Calculated properties

[r2SCAN] tetragonal intermetallic BaCa₂LaIr in P4/mmm: CIELAB lightness L* = 76, color coordinate a* = 0.00, CIELAB b* = -5, C* (CIELAB color) = 5
[r2SCAN] tetragonal niobium iridium boride Nb₂IrB₂ in P4/mbm: CIELAB lightness L* = 76, color coordinate a* = 0.00, CIELAB b* = 1, C* (CIELAB color) = 1
[r2SCAN] monoclinic intermetallic Rh₂PtZn in Cm: CIELAB lightness L* = 86, color coordinate a* = 0.00, CIELAB b* = 3, C* (CIELAB color) = 3
[r2SCAN] cubic intermetallic Ti₂MoZn in Fm3̄m: CIELAB lightness L* = 79, color coordinate a* = 4, CIELAB b* = -1, C* (CIELAB color) = 5